Simulation summary

crystal; space group; case; theory; remark; mean electron effective mass [electron masses]; experimental value
rhombohedral tetraaluminium tricarbide; -; biaxially strained by +4.5% in the (0001) plane, cell otherwise fixed; PBE; -; 0.30; -
Sr2HfSnO6; C2/m, monoclinic; -; LDA; -; 0.48; -
CdZnSn2O6; R3, rhombohedral; +1% (0001) biaxial strain; PBEsol; -; 0.15; -
nantokite (copper monochloride); -; -; PBE+U; -; 0.30; electron mass 0.42 m_e (zinc blende)
Y2TeO6; R-3; -; PBEsol; -; 0.68; -
Cd3Zn5S5Se3; Cm; +1.6% uniaxial strain along [010], other dimensions held; PBE; -; 0.12; -
InGaAl2Se6; Cm; +1.2% biaxial strain in the (001) plane; LDA; -; 0.20; -
HgZn3S4; P3m1, trigonal; biaxially strained by +1.5% in the (0001) plane, cell otherwise fixed; r²SCAN; -; 0.14; -
K2AgBi; Cmcm, orthorhombic; -0.75% [100] uniaxial strain; PBE; -; 0.16; -
GeHfO2S; P4/mmm, tetragonal; -; PBEsol; -; 0.17; -
theta-aluminum(III) oxide; -; biaxially strained by +1.6% in the (001) plane, cell otherwise fixed; PBEsol; -; 0.36; -
Pb2SSe; -; freestanding sheet; PBE; doubtful; 0.16; -